Calculated properties

With HISS, we obtain for B substituting for the Si of a Si dangling bond with three C back-bonds near the interface of Al2O3 on 4H-SiC(0001) (interface 1 (Al2O3 on the silicon face, (0001), of 4H-SiC), 0.9 Å into the 4H-SiC) (remark: one site in one model; shallow levels aren't counted) a stable net charge throughout the forbidden gap of the 4H polytype of SiC of 0.00 e.
With G0W0@ωB97X-D3(BJ)//ωB97X-D3(BJ), we obtain for gaseous FeF3 (name: iron trifluoride) (remark: not checked against measurements) a binding energy of occupied level 1 counted down from the HOMO, degenerate levels counted once of 13.6 eV, a binding energy of occupied level 2 counted down from the HOMO, degenerate levels counted once of 14.5 eV, a binding energy of occupied level 3 counted down from the HOMO, degenerate levels counted once of 14.8 eV, a binding energy of occupied level 4 counted down from the HOMO, degenerate levels counted once of 15.1 eV, a binding energy of occupied level 5 counted down from the HOMO, degenerate levels counted once of 15.3 eV and a binding energy of occupied level 6 counted down from the HOMO, degenerate levels counted once of 16.0 eV.
Calculations on a Ga atom (bonded to 5 O; 3.81 Å from the defect) at an O vacancy holding one H (charge -1; as H on metal; the missing O was bonded to 1 In, 1 Ga and 1 Zn; nearest metals Zn at 1.5 Å, Ga at 1.8 Å, In at 2.0 Å, Ga at 2.7 Å and Zn at 3.5 Å) in amorphous indium gallium zinc oxide with an atomic ratio of In:Ga:Zn = 2:1:1 with LAK on r2SCAN geometries (remark: such values missed their lab check; a learned potential made the glass; the structure isn't a minimum in HSE06; it may ionize in a larger cell; metals trap two of the electrons, and in HSE06 such forms are almost never as stable as charge +1) yield a ⁷¹Ga quadrupole coupling C_Q (eQV_zz/h) of -8.6 MHz.
Calculations on an MFM capacitor at V = 0 (film: Pca21 ZrO2 (001), both electrodes: Rh (111)) (film: 8 cation layers, single domain, electrodes: FCC Rh strained to film, interfaces: abrupt, polarization reference: cubic fluorite) with r2SCAN+rVV10 (remark: the same calculation in HSE06 missed its lab check) yield a hole barrier Φh at the interface with positive bound polarization charge of 1.81 eV.
With DFT-r2SCAN, we obtain for W substituting for Ni at the (101) twin boundary in MnP-type NiSi (one solute atom per 1.01 nm²) (remark: not checked against measurements) a lowest segregation energy, referenced to a substitutional site in bulk NiSi (negative values favour segregation) of -0.21 eV.
With DFT-HSE06, we obtain for interstitial Zn near the a-SiO2/a-InGaZnO4 interface (model 2) (3.9 Å into the amorphous SiO2 from interface 2, bonded to 3 O at charge +2, unbonded at charge 0) (remark: one site in one model; its depth differs with its charge) a total spin moment in charge state +2 of 0.00 μB, a d_min of the Zn atom (bond to O, q = +2) of 1.811 Å and an IAO charge of the Zn atom, charge state +2 of 1.52 e.
Calculations on an O atom (of a hydroxyl; neighbours Ga at 1.86 Å (which has 5 O), Ga at 2.02 Å (5 O); H at 1.054 Å; 1.05 Å from the defect) at an O vacancy with two H 2.1 and 4.1 Å away (charge +2; as one H on metal and a hydroxyl; the missing O was bonded to 1 In and 2 Ga; the metals nearest to the vacant site are Ga at 2.4 Å, In at 2.5 Å, Ga at 2.6 Å, In at 3.2 Å and In at 3.3 Å) in amorphous indium gallium zinc oxide with an atomic ratio of In:Ga:Zn = 3:2:1 with LAK on r2SCAN geometries (remark: such values missed their lab check; a learned potential made the glass; the sign means little, as η is near 1) yield a C_Q (e²qQ/h) of ¹⁷O of -3.43 MHz and an EFG tensor asymmetry of 0.94.
With r2SCAN molecular dynamics, we obtain for a PKA on the F sublattice of AlF3 (α-AlF3 structure, struck atom bonded to 2 Al, 176-atom cell, T = 0 K, recoil about 3° from one bond vector, aimed at that neighbour, 3° off the nearest bond vector, 124° to the c axis, passing 0.1 Å from the Al atom 1.8 Å ahead, one 56.3 eV recoil run) (remark: the pseudopotentials are a few % off in the closest collision) a PE at 30.42 fs, referenced to the perfect lattice of 29.05 eV, a PE at 45.33 fs, referenced to the perfect lattice of 30.54 eV, a PE at 68.13 fs, referenced to the perfect lattice of 37.44 eV, a PE at 102.16 fs, referenced to the perfect lattice of 27.66 eV, a PE at 151.21 fs, referenced to the perfect lattice of 24.94 eV and a PE at 227.48 fs, referenced to the perfect lattice of 21.54 eV.
With r2SCAN with a full core hole, we obtain for an O atom (of a hydroxyl; neighbours Ga at 1.88 Å (which has 5 O), In at 2.21 Å (6 O); H at 0.971 Å; 0.97 Å from the defect) at interstitial H (charge +1; as a hydroxyl; nearest metals Ga at 2.4 Å, In at 2.4 Å, Zn at 2.5 Å, Ga at 2.6 Å and Ga at 2.9 Å) in amorphous indium gallium zinc oxide with an atomic ratio of In:Ga:Zn = 2:3:1 (remark: such values missed their lab check; a learned potential made the glass) a shift in the O K-edge absorption threshold with respect to the same atom without the defect of 2.00 eV and a shift of the intensity-weighted mean energy of the O K-edge absorption vs. the same atom with the defect absent of 0.66 eV.
With rev-vdW-DF2, we obtain for the band of the Si-O stretch of OH bonded to Hf and Si (one mode per cell) at the reacting site after the step O-Hf(OMe)3* → O-HfH(OMe)2* + H2C=O (earlier: Hf(OMe)4 monomer binds at O-H and loses OMe as MeOH) on α-cristobalite SiO2(101) with 4.9 single silanols per nm² (1.6 nm² cell) (remark: such values missed their lab check in r2SCAN+rVV10; the product may have lower forms) a harm. freq. of 797 1/cm.
With r2SCAN + one-dimensional multiphonon theory with HSE06 coupling, we obtain for the Mg–Ti complex (MgHf–TiHf) in monoclinic HfO2 (P21/c) (N↑ − N↓ equivalent to 0 μB at q = -2 and 1 μB at q = -3) (remark: the pair isn't bound at some charges; such values missed their lab check badly, and real capture can be far faster) an electron capture cross section by direct multiphonon emission at 300 K for the defect in charge state -2 of 1.8e-19 cm².
Calculations on Al(dmap) adsorbed on Al/Cu-terminated η2-CuAl(001) (axes b < c < a) (dmap: 1-dimethylamino-2-propoxide) with rev-vdW-DF2 yield an adsorbate-induced work function change, one adsorbate per 1.23 nm² of -1.58 eV and a highest unscaled harmonic adsorbate frequency ω_max of 3043 1/cm.